First-principles data

| Crystal | Symmetry | Theory | Result |
|---|---|---|---|
| Cs$_2$Pb$_3$S$_4$ | Ibam | r2SCAN+rVV10 | ρ$_{calc}$ 5.34 g cm⁻³; cohesion energy 3.41 eV per atom |
| HgPb$_4$S$_5$ | Amm2 | r2SCAN+rVV10 | ρ$_{calc}$ 7.56 g cm⁻³; formation energy with respect to competing phases 20 meV/atom; cohesion energy 3.42 eV per atom |
| BrHO | Pnma | optB86b-vdW | ρ$_{calc}$ 2.88 g cm⁻³; formation energy with respect to competing phases 93 meV/atom |
| GdMgTl | P$\bar{6}$2m | r2SCAN | ρ$_{calc}$ 8.26 g cm⁻³; formation energy with respect to competing phases -94 meV/atom; cohesion energy 3.02 eV per atom; total DOS at the Fermi energy 0.12 per eV per atom |